Computed values

r2SCAN's bands fitted to HSE06's (with spin-orbit coupling) predicts that Cu3Au3Nb2Se8 (P222) has an E_g of the adopted band structure in HSE06 with spin-orbit interaction of 1.74 eV.
hybrid DFT (HSE06) gives Ca2MoO5 (C2) a formation energy of -2.61 eV atom⁻¹.
TASK gives SrHgSiS4 (No. 34) a computed energy band gap of 2.61 eV.
DFT (r2SCAN) gives the (11-20) ZrTa3NbN6 surface (No. 182) a workfunction of 3.72 eV.
DFT (r2SCAN) predicts that LiZnGa (No. 62) has an atomic volume of 14.6 Å^3/atom.
DFT (r2SCAN) predicts that PtIrO2 (No. 166) has a net magnetization of 0.00 μB/atom.
DFT (r2SCAN) predicts that ZnV4Se8 (F-43m) has an atomic volume of 20.8 Å^3/atom.
DFT (r2SCAN) gives Li2CuH4 (No. 139) a formation energy of -0.15 eV atom⁻¹.
the Bethe-Salpeter equation (on r2SCAN's bands) gives PbHfCl6 (P42/m) a lowest singlet exciton binding energy from the Bethe–Salpeter equation of 1.104 eV, a singlet–triplet energy gap ΔE_ST of 71.5 meV, an oscillator strength of the first bright exciton along its strongest polarization direction of 4.9 per nm³, a total oscillator strength of the lowest bright exciton of 1.64 per nm³, an offset above S_1 of the lowest singlet exciton that is not optically dark of 147 meV and a splitting between the lowest singlet and the lowest bright exciton of 147 meV.
DFT (r2SCAN) gives ScGaN2 (No. 26) a static relative permittivity of 12.3.
DFT (r2SCAN) predicts that Sc12C5S7 (P-31m) (spin-orbit: if heavy) has a r2SCAN electron-phonon resistivity at 300 K in the lowest-resistivity direction, including any SOC correction of 22.48 uOhm cm, a resistivity anisotropy ρ_max/ρ_min (r2SCAN, with any spin-orbit correction) of 4.75, a phonon-limited resistivity at 77 K from the Ziman formula (r2SCAN, including any spin-orbit correction) of 2.00 uOhm cm, a relative temperature coefficient of the electron-phonon resistivity, d(ln ρ)/dT, at 300 K of 0.451 % per K, an electron Drude lifetime τ_D at T = 300 K from r2SCAN, with spin–orbit correction if any of 22.8 fs and an unscreened free-carrier plasma energy (r2SCAN meta-GGA, any SOC correction included) of 2.65 eV.
DFT (r2SCAN) gives Zr5Sn3O (No. 193) a formation energy of -1.14 eV atom⁻¹.
DFT (r2SCAN) gives cubic RbTaO3 a computed energy band gap of 2.50 eV.
DFT (r2SCAN) gives ZrGeSi (No. 63) a formation energy of -0.65 eV atom⁻¹.
DFT (r2SCAN) gives the (221) AgCd3 surface (No. 221) an E_surf of 0.55 J/m2.
r2SCAN+rVV10 gives the (11-20) surface of wurtzite AlP (P63mc) an E_surf of 1.07 J/m2.
r2SCAN+D4 predicts that Y5N3F4 (C2/m) (remark: the magnetic order is undecided) has a max. atomic moment of 0.22 μ_B, a magnetisation μ_0M of 0.00 T, an absolute DOS spin polarization at E_F of 0.00 % and an energy gain of the FM state over the most stable alternative spin configuration of -2 meV per magnetic atom.
r2SCAN+rVV10 predicts that Mg3H4O (No. 166) has a shear modulus μ of 22 GPa and a Young's modulus of 54 GPa.
Boltzmann equation in PET-MAD, on a structure that the potential relaxed and DFT didn't predicts that TiNiSn (No. 216) (temperature: 300) has a direction-averaged lattice thermal conductivity at 300 K from the phonon BTE with a machine-learning interatomic potential of 16.91 W m⁻¹ K⁻¹, a lattice thermal conductivity along the most conductive direction at 300 K from the Boltzmann transport equation with a machine-learned potential of 16.91 W m⁻¹ K⁻¹, a LTC in the most thermally resistive direction at 300 K from the phonon Boltzmann equation with MLIP force constants of 16.91 W m⁻¹ K⁻¹, a highest-to-lowest directional ratio of lattice thermal conductivity κ_l at 300 K obtained by solving the BTE with a machine learning potential (MLP) of 1.00, an average isotopically pure lattice thermal conductivity at 300 K (BTE, machine-learning potential) of 17.90 W m⁻¹ K⁻¹ and a mean frequency-normalised phonon linewidth at 300 K from MLIP-based Boltzmann transport of 0.58 %. When it is measured, the thermal conductivity is 9.3 W/(m K) (half-Heusler, 298 K).
DFT (r2SCAN) predicts that MgAl4S7 (F-43m) has a shear modulus μ of 27 GPa and a Young's modulus of 70 GPa.
AMSET without the carriers' screening of phonons (r2SCAN's bands fitted to HSE06's, with spin-orbit coupling) predicts that ZnAl2SnSb4 (I-42m) (temperature: 600, bands: hse06, carriers: holes, doping: 19) has a S (AMSET, p = 10¹⁹ cm⁻³, T = 600 K) of 331 uV/K, an AMSET power factor S²σ at optimal hole doping at 600 K of 41.7 μW/(cm K²), a maximum p-type power factor along the best axis at 600 K from AMSET of 42.7 μW/(cm K²), a p-type power factor anisotropy at 600 K (AMSET, best-axis peak over worst-axis value at the same doping) of 1.1 and a peak p-type ZT at 600 K with an assumed lattice thermal conductivity of 1.27.
Boltzmann equation in the hybrid HSE06 predicts that LiAlSn3O8 (No. 186) (temperature: 300) has a HSE06 lattice thermal conductivity κ_lat at 300 K, averaged over x, y and z of 13.2 W m⁻¹ K⁻¹, a lattice thermal conductivity along the least conductive direction at 300 K (BTE, HSE06) of 11.42 W m⁻¹ K⁻¹, a max-to-min anisotropy ratio of the phonon thermal conductivity at 300 K from HSE06 BTE calculations of 1.23, a HSE06-BTE average phonon linewidth normalized by frequency at 300 K of 1.38 % and a proportion of lattice thermal conductivity due to interband phonon tunnelling at 300 K (Boltzmann transport, HSE06) of 2.48 %.
DFT (r2SCAN) predicts that V3BC2 (No. 63) has an atomic volume of 9.0 Å^3/atom.
r2SCAN+U predicts that K2CuOsO6 (No. 139) has an incompressibility of 82 GPa.